Compound, Symmetry, System, Method, Remark, Result
α-cristobalite SiO₂(101) with 4.9 × 10¹⁴ OCH₃ cm⁻², -, "etch step (*O)3Si(OCH3) + HF(g) + HF(g) → (*O)2SiF(OCH3) + *OH + HF(g) (HF breaking the Si-O back bond, with a second HF as the proton's relay), 1.63 nm² cell", HSE06-D3(BJ)//r2SCAN+rVV10, not checked against measurements, "co-adsorption energy of both molecules before reaction (negative if bound) -0.92 eV; reaction energy (from the separated reactants to the separated products) 0.50 eV; reaction energy (from the separated reactants to the separated products, at the best site found) -0.26 eV; reaction energy (from the separated reactants to the adsorbed products, before desorption) 0.14 eV"
hexagonal lanthanum(III) oxide, P3̄m1, "Ni_La defect, charge -1, spin 1, about C3v symmetry, nucleus: Ni with 4 O at 2.00 to 2.03 Å, part of the defect and with the most spin", HSE06, -, net spin on the atom (in its Voronoi cell) 1.784 electrons; net s spin on the atom (in its PAW sphere) 0.008 electrons; net p spin on the atom (in its PAW sphere) 0.014 electrons; net d spin on the atom (in its PAW sphere) 1.700 electrons